Computed values

K2Zn(NH2)4 (P21/c)
functional: DFT (r2SCAN)
formation energy per atom: -0.41 eV/atom

Ca4SiP (I41/amd)
functional: DFT (r2SCAN)
partial DOS of Ca 3d states at EF per eV and Ca atom: 0.52
partial DOS of Si 3p states at EF per eV and Si atom: 0.067
partial DOS of P 3p states at EF per eV and P atom: 0.031

Mg4NiSn (Immm)
functional: DFT (r2SCAN)
bulk modulus: 50 GPa

Cs2RbTl3Cl6 (C2/m)
functional: r2SCAN with spin–orbit coupling
spin-splitting energy ΔE (VB): 0.00 meV
spin-splitting coefficient αVB: 0.00 eV Å
spin-splitting energy ΔE (CB): 0.00 meV
spin-splitting parameter α of the conduction band: 0.00 eV Å

RbLaIn2Cl6 (R3)
functional: r2SCAN+rVV10
average Bader volume of Rb: 28.2 Å3
average Bader volume of La: 21.6 Å3
average Bader volume of In: 33.8 Å3
average Bader volume of Cl: 34.6 Å3

Y3Pt3Zn (Cmcm)
functional: DFT (r2SCAN)
Y 4d orbital occupancy per atom: 2.0
normalized first moment of the occupied Y 4d projected density of states about EF: -2.75 eV
Pt 5d orbital occupancy per atom: 9.1
normalized first moment of the occupied Pt 5d projected density of states about EF: -3.66 eV
Zn 3d orbital occupancy per atom: 10
normalized first moment of the occupied Zn 3d projected density of states about EF: -7.53 eV

CuMnS2 (I-42d)
functional: DFT (r2SCAN)
interband part of Im ε(ω) at a photon energy of 3 eV: 6.4
interband part of Im ε(ω) at a photon energy of 5 eV: 2.0

NiIr6Ga5 (Immm)
functional: DFT (r2SCAN)
DOS at EF with SOC: 0.27 per eV per atom

K2NiF4-type Cs2CdCl4
functional: r2SCAN+rVV10
EFG Vzz (Cs): -1.15 ×10²¹ V/m²
quadrupole asymmetry parameter for cesium: 0.00
magnitude of CQ(Cs): 0.095 MHz
highest nuclear quadrupole resonance frequency of cesium: 0.020 MHz
EFG Vzz (Cd): -3.98 ×10²¹ V/m²
quadrupole asymmetry parameter for cadmium: 0.00

EuFeTeO6 (P-31c)
functional: r2SCAN+U shifted to the HSE06 gap
ordinary index no at 589 nm (E ⊥ c): 2.37
refractive index n in the crystallographic c direction at λ = 589 nm: 2.34

InSbS (Cm)
functional: r2SCAN+rVV10
average Bader volume of In: 20.7 Å3
average Bader volume of Sb: 32.7 Å3
average Bader volume of S: 29.8 Å3

NiCo2PdTe6 (R3)
functional: DFT (r2SCAN)
average partial charge on nickel by Bader partitioning: 0.12 e
average partial charge on cobalt by Bader partitioning: 0.23 e
average partial charge on palladium by Bader partitioning: -0.15 e
average partial charge on tellurium by Bader partitioning: -0.07 e

NaYbP2S6 (P-1)
functional: r2SCAN+rVV10
average partial charge on sodium by Bader partitioning: 0.88 e
average partial charge on ytterbium by Bader partitioning: 1.66 e
average partial charge on phosphorus by Bader partitioning: 1.42 e
average partial charge on sulfur by Bader partitioning: -0.90 e

La3BiSb2 (Immm)
functional: r2SCAN+rVV10
partial DOS of La 5d states at EF per eV and La atom: 0.068
partial DOS of La 4f states at EF per eV and La atom: 0.019
partial DOS of Bi 6s states at EF per eV and Bi atom: 0.00
partial DOS of Bi 6p states at EF per eV and Bi atom: 0.073
partial DOS of Sb 5s states at EF per eV and Sb atom: 0.00
partial DOS of Sb 5p states at EF per eV and Sb atom: 0.059

In2Se3 (R-3)
functional: r2SCAN with spin–orbit coupling
spin-splitting energy ΔE (VB): 0.00 meV
spin-splitting coefficient αVB: 0.00 eV Å
spin-splitting energy ΔE (CB): 0.00 meV
spin-splitting parameter α of the conduction band: 0.00 eV Å

Nb3Rh3Pd2 (Immm)
functional: DFT (r2SCAN)
reflectance at 450 nm: 62 %
reflectance at 550 nm: 62 %
reflectance at 633 nm: 64 %
reflectance at 650 nm: 64 %